- HfTiO4 (space group P2/c): r2SCAN meta-GGA density 7.26 g/cm³, cohesive energy 7.28 eV/atom [experimental value: HfTiO4 (Pbcn): density = 7.21 g/cm³]
- Zr2VC3 (space group Immm): r2SCAN meta-GGA density 6.37 g/cm³, energy above competing phases 173 meV/atom, cohesive energy 7.18 eV/atom, states at Fermi level 0.36 per eV per atom
- Sr2RuNbO6 (space group I4/m): r2SCAN meta-GGA density 6.15 g/cm³, energy above competing phases 7 meV/atom, cohesive energy 6.03 eV/atom, states at Fermi level 0.27 per eV per atom
- NaCl-type ThAs: r2SCAN+rVV10 density 9.46 g/cm³, cohesive energy 6.28 eV/atom, states at Fermi level 0.638 per eV per atom
- ZrTe5 (space group Cmcm): rev-vdW-DF2 density 6.02 g/cm³, energy above competing phases -6 meV/atom, states at Fermi level 0.06 per eV per atom [experimental value: density = 6.079 g/cm³ (298 K, pycnometry)]
- BaMg2Si2O7 (space group C2/c): r2SCAN meta-GGA density 3.72 g/cm³, energy above competing phases 3 meV/atom, cohesive energy 6.04 eV/atom
- Ca5(PO4)3Br (space group P63/m): r2SCAN meta-GGA density 3.37 g/cm³, energy above competing phases -13 meV/atom, cohesive energy 5.77 eV/atom [experimental value: density = 3.376 g/cm³ (apatite, X-ray density, from lattice parameters)]
- LaNiIrO6 (space group P1): r2SCAN meta-GGA density 7.20 g/cm³, energy above competing phases 191 meV/atom, cohesive energy 5.17 eV/atom, states at Fermi level 0.57 per eV per atom
- Ir4CuGa3 (space group I4/mmm): r2SCAN meta-GGA density 15.96 g/cm³, energy above competing phases 6 meV/atom, cohesive energy 5.46 eV/atom, states at Fermi level 0.29 per eV per atom
- LiBiCl4 (space group Cmmm): r2SCAN+rVV10 density 3.84 g/cm³, energy above competing phases 42 meV/atom, cohesive energy 3.06 eV/atom
- Na3BeAlSi2O8 (space group P21212): r2SCAN meta-GGA density 2.69 g/cm³, energy above competing phases -11 meV/atom, cohesive energy 5.67 eV/atom [experimental value: density = 2.4 g/cm³ (orthorhombic, single crystal, measured density)]
- Li2SnN2 (space group P-3m1): r2SCAN meta-GGA density 5.34 g/cm³, energy above competing phases -65 meV/atom, cohesive energy 3.57 eV/atom
- LiCrSi2O6 (space group C2/c): r2SCAN+U density 3.43 g/cm³, energy above competing phases -8 meV/atom
- YPtSb (space group F-43m): DFT (PBEsol) density 9.68 g/cm³, energy above competing phases -152 meV/atom
- Cu2ZnCl4 (space group I-42m): r2SCAN meta-GGA density 3.66 g/cm³, energy above competing phases 27 meV/atom, cohesive energy 2.98 eV/atom
- Hf2MoO6 (space group P-1): r2SCAN+U density 9.06 g/cm³, energy above competing phases 76 meV/atom
- Ni3FeS4 (space group P-43m): r2SCAN meta-GGA density 4.39 g/cm³, energy above competing phases 43 meV/atom, cohesive energy 4.26 eV/atom, states at Fermi level 0.50 per eV per atom
- Mg4Pd3 (space group R-3): r2SCAN meta-GGA density 6.04 g/cm³, energy above competing phases 19 meV/atom, cohesive energy 3.35 eV/atom, states at Fermi level 0.31 per eV per atom
- Ti5GaSb3 (space group P63/mcm): r2SCAN meta-GGA density 6.97 g/cm³, energy above competing phases -36 meV/atom, cohesive energy 4.37 eV/atom, states at Fermi level 0.53 per eV per atom
- HgCr2O4 (space group Fd-3m): r2SCAN+U density 7.44 g/cm³, energy above competing phases 9 meV/atom [experimental value: density = 7540 kg/m³ (cubic F)]
- Hf5ZrN5 (space group C2/m): r2SCAN meta-GGA density 12.53 g/cm³, energy above competing phases 49 meV/atom, cohesive energy 7.33 eV/atom, states at Fermi level 0.30 per eV per atom
- Nd2Zr2O7 (space group Fd-3m): r2SCAN meta-GGA density 6.31 g/cm³, energy above competing phases -27 meV/atom [experimental value: density = 6270 kg/m³]
- La3Ge2Si2 (space group C2/m): r2SCAN meta-GGA density 5.85 g/cm³, energy above competing phases -13 meV/atom, cohesive energy 4.99 eV/atom, states at Fermi level 0.35 per eV per atom
- CuAlSnS4 (space group Imma): r2SCAN meta-GGA density 4.22 g/cm³, energy above competing phases -4 meV/atom, cohesive energy 3.99 eV/atom [experimental value: CuAlSnS4 (α, cubic): density = 4.171 g/cm³ (calculated from X-ray cell)]